ordered Hf₀.₅Zr₀.₅O₂ (Pc), Ga dopant on a Hf site adjacent to a N dopant on an O site (Ga(Hf)–N(O)), an ordered alloy, in its lowest form at each charge by HSE06 (remark: not checked against measurements) -> change in defect formation energy at -1.5% volumetric strain under hydrostatic deformation, charge state +2, Fermi level at the VBM 61 meV, change in defect formation energy at +1.5% volumetric strain under hydrostatic deformation, charge state +2, Fermi level at the VBM -83 meV, formation enthalpy change of the defect in charge state +2 with -2% equibiaxial strain in the (001) plane, Fermi energy at the valence-band edge 4 meV, formation enthalpy change of the defect in charge state +2 with +2% equibiaxial strain in the (001) plane, Fermi energy at the valence-band edge -104 meV, formation energy change ΔE_form at the VBM for defect charge +2 (uniaxial stress ∥ [100], -1% strain) 60 meV, formation energy change ΔE_form at the VBM for defect charge +2 (uniaxial stress ∥ [100], +1% strain) -73 meV
MgO (Fm-3m), F dopant on an O site adjacent to a Ti dopant on a Mg site (F(O)–Ti(Mg)), in its lowest form at each charge by HSE06 (remark: the pair may not be bound; the supercell may bias an open shell's anisotropy; not checked against measurements) -> change in defect formation energy at -1.5% volumetric strain under hydrostatic deformation, charge state +2, Fermi level at the VBM 96 meV, change in defect formation energy at +1.5% volumetric strain under hydrostatic deformation, charge state +2, Fermi level at the VBM -93 meV, formation energy shift for q = +2 at EF = EV under -2% in-plane biaxial strain on (001), energetically preferred orientation 248 meV, formation energy shift for q = +2 at EF = EV under +2% in-plane biaxial strain on (001), energetically preferred orientation -148 meV, formation enthalpy change of the defect in charge state +2 with uniaxial loading along [110] to -1% strain, preferred orientation, Fermi energy at the valence-band edge 100 meV, formation enthalpy change of the defect in charge state +2 with uniaxial loading along [110] to +1% strain, preferred orientation, Fermi energy at the valence-band edge 41 meV
ZrSiO₄ (I4₁/amd), F dopant on an O site adjacent to an O monovacancy (F(O)–V(O)), in its lowest form at each charge by HSE06 (remark: not checked against measurements) -> change in defect formation energy at -1.5% volumetric strain under hydrostatic deformation, charge state +1, Fermi level at the VBM -61 meV, change in defect formation energy at +1.5% volumetric strain under hydrostatic deformation, charge state +1, Fermi level at the VBM 48 meV, formation enthalpy change of the defect in charge state +1 with -2% equibiaxial strain in the (001) plane, Fermi energy at the valence-band edge -117 meV, formation enthalpy change of the defect in charge state +1 with +2% equibiaxial strain in the (001) plane, Fermi energy at the valence-band edge 38 meV, formation enthalpy change of the defect in charge state +1 with uniaxial loading along [100] to -1% strain, preferred orientation, Fermi energy at the valence-band edge -57 meV, formation enthalpy change of the defect in charge state +1 with uniaxial loading along [100] to +1% strain, preferred orientation, Fermi energy at the valence-band edge -19 meV
monoclinic HfO2 (P21/c), Nb on Hf's site next to Sr on Hf's site, in its lowest form at each charge by HSE06 (remark: not checked against measurements) -> change in defect formation energy at -1.5% volumetric strain under hydrostatic deformation, charge state -1, Fermi level at the VBM 184 meV, change in defect formation energy at +1.5% volumetric strain under hydrostatic deformation, charge state -1, Fermi level at the VBM -187 meV, formation enthalpy change of the defect in charge state -1 with -2% equibiaxial strain in the (001) plane, Fermi energy at the valence-band edge 444 meV, formation enthalpy change of the defect in charge state -1 with +2% equibiaxial strain in the (001) plane, Fermi energy at the valence-band edge -460 meV, formation energy change ΔE_form at the VBM for defect charge -1 (uniaxial stress ∥ [100], -1% strain) 103 meV, formation energy change ΔE_form at the VBM for defect charge -1 (uniaxial stress ∥ [100], +1% strain) -111 meV
zinc-blende GaP, Nb dopant on a Ga site (Nb(Ga)), in its lowest form at each charge by HSE06 (remark: not checked against measurements) -> change in defect formation energy at -1.5% volumetric strain under hydrostatic deformation, charge state +1, Fermi level at the VBM 70 meV, change in defect formation energy at +1.5% volumetric strain under hydrostatic deformation, charge state +1, Fermi level at the VBM -67 meV, formation energy shift for q = +1 at EF = EV under -2% in-plane biaxial strain on (001), energetically preferred orientation 118 meV, formation energy shift for q = +1 at EF = EV under +2% in-plane biaxial strain on (001), energetically preferred orientation -9 meV, formation enthalpy change of the defect in charge state +1 with uniaxial loading along [110] to -1% strain, preferred orientation, Fermi energy at the valence-band edge 70 meV, formation enthalpy change of the defect in charge state +1 with uniaxial loading along [110] to +1% strain, preferred orientation, Fermi energy at the valence-band edge 0 meV
fluorite CaF₂, O dopant on a F site adjacent to an O dopant on a F site (O(F)–O(F)), in its lowest form at each charge by HSE06 (remark: the supercell may bias an open shell's anisotropy; not checked against measurements) -> change in defect formation energy at -1.5% volumetric strain under hydrostatic deformation, charge state +2, Fermi level at the VBM 122 meV, change in defect formation energy at +1.5% volumetric strain under hydrostatic deformation, charge state +2, Fermi level at the VBM -122 meV, formation energy shift for q = +2 at EF = EV under -2% in-plane biaxial strain on (001), energetically preferred orientation 342 meV, formation energy shift for q = +2 at EF = EV under +2% in-plane biaxial strain on (001), energetically preferred orientation -47 meV, formation enthalpy change of the defect in charge state +2 with uniaxial loading along [110] to -1% strain, preferred orientation, Fermi energy at the valence-band edge 2 meV, formation enthalpy change of the defect in charge state +2 with uniaxial loading along [110] to +1% strain, preferred orientation, Fermi energy at the valence-band edge -47 meV
alpha-Al₂O₃, Ca dopant on an Al site adjacent to a La dopant on an Al site (Ca(Al)–La(Al)), in its lowest form at each charge by HSE06 (remark: not checked against measurements) -> change in defect formation energy at -1.5% volumetric strain under hydrostatic deformation, charge state -1, Fermi level at the VBM 717 meV, change in defect formation energy at +1.5% volumetric strain under hydrostatic deformation, charge state -1, Fermi level at the VBM -702 meV, formation enthalpy change of the defect in charge state -1 with -2% equibiaxial strain in the (001) plane, Fermi energy at the valence-band edge 1974 meV, formation enthalpy change of the defect in charge state -1 with +2% equibiaxial strain in the (001) plane, Fermi energy at the valence-band edge -2079 meV, formation enthalpy change of the defect in charge state -1 with uniaxial loading along [100] to -1% strain, preferred orientation, Fermi energy at the valence-band edge 322 meV, formation enthalpy change of the defect in charge state -1 with uniaxial loading along [100] to +1% strain, preferred orientation, Fermi energy at the valence-band edge -398 meV
hexagonal La2O3 (P-3m1), Hf on La's site next to Sr on La's site, in its lowest form at each charge by HSE06 (remark: not checked against measurements) -> formation energy change ΔE_form of the defect in charge state 0 for a -1.5% hydrostatic change in cell volume -3 meV, formation energy change ΔE_form of the defect in charge state 0 for a +1.5% hydrostatic change in cell volume -20 meV, change in defect formation energy at -2% biaxial strain in the (001) plane for charge state 0 -279 meV, change in defect formation energy at +2% biaxial strain in the (001) plane for charge state 0 131 meV, change in defect formation energy at -1% strain under uniaxial stress along [100] for charge state 0, most favorable orientation -43 meV, change in defect formation energy at +1% strain under uniaxial stress along [100] for charge state 0, most favorable orientation 0 meV
anatase TiO₂, F dopant on an O site adjacent to an Y dopant on a Ti site (F(O)–Y(Ti)), in its lowest form at each charge by HSE06 (remark: not checked against measurements) -> formation energy change ΔE_form of the defect in charge state 0 for a -1.5% hydrostatic change in cell volume 300 meV, formation energy change ΔE_form of the defect in charge state 0 for a +1.5% hydrostatic change in cell volume -300 meV, change in defect formation energy at -2% biaxial strain in the (001) plane for charge state 0 430 meV, change in defect formation energy at +2% biaxial strain in the (001) plane for charge state 0 -423 meV, change in defect formation energy at -1% strain under uniaxial stress along [100] for charge state 0, most favorable orientation 48 meV, change in defect formation energy at +1% strain under uniaxial stress along [100] for charge state 0, most favorable orientation -123 meV
monoclinic ZrO₂ (P2₁/c), N dopant on an O site adjacent to a Ti dopant on a Zr site (N(O)–Ti(Zr)), in its lowest form at each charge by HSE06 (remark: the supercell may bias an open shell's anisotropy; not checked against measurements) -> change in defect formation energy at -1.5% volumetric strain under hydrostatic deformation, charge state +2, Fermi level at the VBM -51 meV, formation enthalpy change of the defect in charge state +2 with -2% equibiaxial strain in the (001) plane, Fermi energy at the valence-band edge -370 meV, formation energy change ΔE_form at the VBM for defect charge +2 (uniaxial stress ∥ [100], -1% strain) -50 meV, formation energy change ΔE_form at the VBM for defect charge +2 (uniaxial stress ∥ [100], +1% strain) 52 meV
cubic CdTe, Bi dopant on a Cd site (Bi(Cd)), in its lowest form at each charge by HSE06 (remark: not checked against measurements) -> change in defect formation energy at -1.5% volumetric strain under hydrostatic deformation, charge state +1, Fermi level at the VBM 89 meV, change in defect formation energy at +1.5% volumetric strain under hydrostatic deformation, charge state +1, Fermi level at the VBM -85 meV, formation enthalpy change of the defect in charge state +1 with -2% equibiaxial strain in the (001) plane, Fermi energy at the valence-band edge 132 meV, formation enthalpy change of the defect in charge state +1 with +2% equibiaxial strain in the (001) plane, Fermi energy at the valence-band edge 7 meV, formation energy change ΔE_form at the VBM for defect charge +1 (uniaxial stress ∥ [110], -1% strain) 58 meV, formation energy change ΔE_form at the VBM for defect charge +1 (uniaxial stress ∥ [110], +1% strain) 2 meV
ZB GaAs, Ta at an interstitial site (Taᵢ), in its lowest form at each charge by HSE06 -> formation energy change ΔE_form of the defect in charge state 0 for a -1.5% hydrostatic change in cell volume 84 meV, strain-induced change in formation energy of the defect in charge state 0, most favourable orientation, (001) biaxial strain of -2% 106 meV, change in defect formation energy at -1% strain under uniaxial stress along [110] for charge state 0, most favorable orientation 10 meV